non-crystalline In-Ga oxide of metal composition In:Ga = 1:5, Ga atom (bonded to 5 O; 2.95 Å from the defect) at an O vacancy with two H 3.9 and 4.1 Å away (charge 0; as two H on metals; the missing O was bonded to 3 Ga; the metals nearest to the vacant site are Ga at 2.1 Å, Ga at 2.1 Å, Ga at 2.8 Å, Ga at 2.9 Å and Ga at 2.9 Å) by HSE06 on r2SCAN geometries (remark: such values missed their lab check; a learned potential made the glass; includes a lasting rearrangement of the glass) -> quadrupole coupling C_Q of ⁷¹Ga 11.0 MHz